Calculated properties

crystal	symmetry	case	functional	result	lab value
Li3Te (lithium telluride)	Pm-3m	lattice fixed to that of Ag3Te	HISS+SOC	density of states within about 0.2 eV of the Fermi level 0.167 states/eV per atom	-
CdSnSTe	Pmm2	-	DFT (r2SCAN)	density of states within about 0.2 eV of the Fermi level 0.051 states/eV per atom	-
PbZnSnTe3 (lead zinc tin telluride)	Imm2	lattice fixed to that of PbCdSnTe3	HSEsol	density of states within about 0.2 eV of the Fermi level 0.078 states/eV per atom	-
intermetallic TaFe4Pd	F-43m	-	rev-vdW-DF2	density of states within about 0.2 eV of the Fermi level 1.054 states/eV per atom; spin polarisation near the Fermi level -25.63 %; largest spin moment on one atom 1.654 μB	-
Sc2RuCd2	I4/mmm	-	DFT (r2SCAN)	density of states within about 0.2 eV of the Fermi level 0.370 states/eV per atom	-
Au3SbSe4	P-43m	-	DFT (PBEsol)	density of states within about 0.2 eV of the Fermi level 0.620 states/eV per atom	-
NiAs-type ScTe	P63/mmc	+2% biaxial strain in the (11-20) plane	DFT (LDA)	density of states within about 0.2 eV of the Fermi level 0.827 states/eV per atom; mean Fermi velocity 3.106 10⁵ m/s; energy relative to the unstrained cell 8.210 meV/atom; mean in-plane stress, positive in tension 2.600 GPa	-
CaF2-type cobalt disilicide	-	+3% biaxial strain in (110), no Poisson relaxation	DFT (r2SCAN)	density of states within about 0.2 eV of the Fermi level 0.350 states/eV per atom; mean Fermi velocity 7.363 10⁵ m/s; Drude plasma energy (mean over directions) 6.268 eV; resistivity times mean free path, ρλ (mean over directions) 9.706 10⁻¹⁶ Ω m²; energy relative to the unstrained cell 29.45 meV/atom; mean in-plane stress, positive in tension 11.59 GPa	unstrained CoSi2 (Fm-3m): plasma energy = 5.8 eV (optical)